Q: What does r2SCAN+rVV10 on r2SCAN geometries give for brittle cleavage along a (100) sheet of P solutes occupying Mo lattice sites in Mo (molybdenum) in Im-3m (Γ_P = 2.52 nm⁻² (1 per 4 primitive 2D cells), cell charge q = 0, cleaved between atomic planes spaced by 1.58 Å) (remark: the same calculation in r2SCAN missed its lab check; r2SCAN probably overstates the clean faces' magnetism)?
A: The change in the relaxed work of separation per P atom (its segregation energy from the crystal to the new surface, negative if it embrittles) is -2.26 eV and the relative change in the relaxed work of separation (from the pure crystal's) is -12.2 %.

Q: What does r2SCAN+rVV10 on r2SCAN geometries give for cleavage through a sheet of P on Rh sites in the (111) plane of Rh in Fm-3m (4.0 P per nm² or 1 per 4 primitive cells of the plane, neutral cell, cut between atomic planes 2.19 Å apart) (remark: the same calculation in r2SCAN missed its lab check)?
A: The change in the relaxed work of separation per P atom (its segregation energy from the crystal to the new surface, negative if it embrittles) is -1.39 eV and the relative change in the relaxed work of separation (from the pure crystal's) is -16.7 %.

Task: estimate the PBEsol on rescaled r2SCAN geometries result for brittle cleavage along a (10-10) sheet of P solutes occupying N lattice sites in TaN (tantalum nitride) in P-6m2 (WC-type, 1/4 P per primitive surface cell (2.95 per nm²), neutral, cleavage plane between layers spaced 1.70 Å, one side N-terminated, the other Ta-terminated) (remark: not checked against measurements; may be of another magnetic state; the clean faces are a reconstruction, which may need heat to form).
Answer: change in the relaxed work of separation per P atom (its segregation energy from the crystal to the new surface, negative if it embrittles) -1.98 eV, relative change in the relaxed work of separation (from the pure crystal's) -22.5 % and relaxed work of separation (both faces together) 3.25 J/m²